Computed values

r2SCAN predicts that orthorhombic Ta2O2(SO4)3 in Pna21, no. 33 has a hole mass (along c) of 27 m_e, a hole mass (along a) of 31 m_e and a hole mass (along b) of 47 m_e.
r2SCAN+rVV10 gives orthorhombic RbTlAg2Cl4 in I222, no. 23 a hole mass (along b) of 0.50 m_e, a hole mass (along a) of 0.53 m_e and a hole mass (along c) of 2.5 m_e.
r2SCAN predicts that trigonal Rb3YbV2O8 in P-3m1, no. 164 has a hole mass (in the ab plane) of 9.6 m_e.
r2SCAN predicts that tetragonal Ba2AgSbO6 in I4/m, no. 87 has a hole mass (in the ab plane) of 3.7 m_e and a hole mass (along c) of 3.1 m_e.
r2SCAN predicts that tetragonal ordered MgSe0.5S0.5 in P-4m2, no. 115 has a hole mass (in the ab plane) of 0.98 m_e and a hole mass (along c) of 2.4 m_e.
r2SCAN predicts that rhombohedral Na2Hf(BO3)2 in R-3, no. 148 has a hole mass (in the ab plane) of 2.5 m_e and a hole mass (along c) of 10 m_e.
r2SCAN predicts that La2MnN3 in Immm has a hole mass (along c) of 1.0 m_e, a hole mass (along a) of 1.5 m_e and a hole mass (along b) of 1.8 m_e.
r2SCAN+rVV10 predicts that tetragonal MnFeS2 in P-4m2, no. 115 has a hole mass (in the ab plane) of 3.9 m_e and a hole mass (along c) of 9.1 m_e.
r2SCAN+rVV10 predicts that monoclinic C2H2CdClN3 in C2/c, no. 15 has a hole mass (along c) of 3.1 m_e, a hole mass (along b) of 3.3 m_e and a hole mass (normal to the bc plane) of 5.8 m_e.
r2SCAN+rVV10 predicts that monoclinic Na2TlBiSe4 in P2/m, no. 10 has a hole mass (along b) of 0.48 m_e, a hole mass (at 17° from the normal to the bc plane) of 0.89 m_e and a hole mass (at 17° from c) of 3.2 m_e.
r2SCAN+U+rVV10 predicts that trigonal MoOF in P3m1, no. 156 has a hole mass (in the ab plane) of 6.4 m_e.
r2SCAN+rVV10 gives orthorhombic ordered Rb2AgSb0.5As0.5 in Amm2, no. 38 a hole mass (along c) of 2.2 m_e, a hole mass (along a) of 3.5 m_e and a hole mass (along b) of 8.7 m_e.
r2SCAN+rVV10 predicts that rhombohedral AcZnGeI in R-3m, no. 166 has a hole mass (in the ab plane) of 1.3 m_e and a hole mass (along c) of 25 m_e.
r2SCAN+rVV10 gives monoclinic Sc2Br2Cl in C2/m, no. 12 a hole mass (at 25° from [101]) of 2.0 m_e, a hole mass (along b) of 4.1 m_e and a hole mass (at 5° from [10−1]) of 19 m_e.
r2SCAN gives monoclinic Ra3RhO6 in C2/m, no. 12 a hole mass (at 4° from [10−1]) of 2.0 m_e, a hole mass (at 25° from the normal to the ab plane) of 2.5 m_e and a hole mass (along b) of 4.3 m_e.
r2SCAN predicts that orthorhombic Ca2BiO2(AsO4) in Cmc21, no. 36 has a hole mass (along c) of 5.6 m_e, a hole mass (along b) of 8.5 m_e and a hole mass (along a) of 19 m_e.